Computed values

At the PBEsol level, PdSnSb [F-43m, no. 216] (cell parameters taken from NiSnSb) shows a mean density of states in a window of roughly ±0.2 eV centred on E_F of 0.556 states/eV per atom and an average Fermi velocity of 7.379 10⁵ m/s.
At the r²SCAN level, AgZr2Al [P4/mmm] (on the lattice of MgZr2Al) shows a mean density of states in a window of roughly ±0.2 eV centred on E_F of 0.932 states/eV per atom and an average Fermi velocity of 3.842 10⁵ m/s.
At the HSE06 level, WRu₃ [Pm-3m, no. 221] shows a mean density of states in a window of roughly ±0.2 eV centred on E_F of 0.710 states/eV per atom and an average Fermi velocity of 5.895 10⁵ m/s.
According to HSE06, ScGe [Cmcm] (+3% shear strain between [001] and [100]) has a mean density of states in a window of roughly ±0.2 eV centred on E_F of 0.389 states/eV per atom, an average Fermi velocity of 5.853 10⁵ m/s, an elastic strain energy of 5.667 meV atom⁻¹ and a σ_shear of 3.189 GPa.
According to HSE06+D3(BJ), NbS₂ [R-3m, no. 166] (under 1.5 GPa pressure) has a mean density of states in a window of roughly ±0.2 eV centred on E_F of 0.442 states/eV per atom and an average Fermi velocity of 5.822 10⁵ m/s.
According to r²SCAN, Cu3Au2Sn [C2/m] (-2% biaxial strain in the (010) plane) has a mean density of states in a window of roughly ±0.2 eV centred on E_F of 0.296 states/eV per atom.
At the HSE06 level, BaPtZnIn [R3m] shows a mean density of states in a window of roughly ±0.2 eV centred on E_F of 0.448 states/eV per atom, an average Fermi velocity of 5.367 10⁵ m/s, a modulus of rigidity (Hill average) of 17.07 GPa, an E_Hill of 46.19 GPa, an elastic stiffness constant C11 of 99.84 GPa and an elastic stiffness constant C12 of 50.17 GPa.
According to HSE06, HfVInC [P-3m1, no. 164] has a mean density of states in a window of roughly ±0.2 eV centred on E_F of 0.413 states/eV per atom.
According to vdW-DF-cx, Ga₃AlN₃P [P3m1, no. 156] has a mean density of states in a window of roughly ±0.2 eV centred on E_F of 0.058 states/eV per atom.
At the LDA level, Nb4AuZnC2 [P-6m2] shows a mean density of states in a window of roughly ±0.2 eV centred on E_F of 0.520 states/eV per atom.
At the PBEsol level, MgNi5 [Cmmm] shows a mean density of states in a window of roughly ±0.2 eV centred on E_F of 1.279 states/eV per atom, a degree of spin polarisation around E_F of -63.32 %, a modulus of rigidity (Hill average) of 83.93 GPa, an E_Hill of 216.7 GPa, a maximum site-projected spin moment of 0.454 μ_B and a Poisson's ratio (Voigt–Reuss–Hill average) of 0.291.
According to PBEsol, TaAu [Cmme, no. 67] (under 20 GPa pressure) has a mean density of states in a window of roughly ±0.2 eV centred on E_F of 0.647 states/eV per atom and an average Fermi velocity of 5.160 10⁵ m/s.
At the MS-B86bl level, Nb₂Co [I4/mcm, no. 140] shows a mean density of states in a window of roughly ±0.2 eV centred on E_F of 0.886 states/eV per atom.
According to HSE06, BaCuZn2Ga [Imm2] has a mean density of states in a window of roughly ±0.2 eV centred on E_F of 0.370 states/eV per atom.
At the PBEsol level, ordered In₀.₅Al₀.₅P₀.₂₅Sb₀.₇₅ [P3m1, no. 156] shows a mean density of states in a window of roughly ±0.2 eV centred on E_F of 0.066 states/eV per atom, a modulus of rigidity (Hill average) of 23.20 GPa, an E_Hill of 60.50 GPa, an elastic stiffness constant C11 of 81.95 GPa, an elastic stiffness constant C12 of 38.38 GPa and an elastic stiffness constant C13 of 29.23 GPa.
According to BEEF-vdW, V2Ru3Zn [P4/mmm] (-2.4% uniaxial strain along [001]) has a mean density of states in a window of roughly ±0.2 eV centred on E_F of 0.758 states/eV per atom.